Simulation summary

According to r2SCAN ΔSCF, an O atom (of a hydroxyl; neighbours Ga at 1.87 Å (which has 4 O), Zn at 2.00 Å (4 O); H at 0.966 Å; 0.97 Å from the defect) at interstitial H (charge +1; as a hydroxyl; nearest metals Ga at 2.4 Å, Zn at 2.6 Å, Ga at 3.2 Å, Zn at 3.4 Å and Zn at 3.6 Å) in amorphous ternary oxide containing gallium and zinc in a mole ratio of 1 to 1 (remark: a learned potential made the glass; includes a lasting rearrangement of the glass; without the cell's charged background, about 0.2 eV higher per unit of positive charge) has an O 1s binding energy relative to the average for oxygen in the defect-free film of 1.58 eV.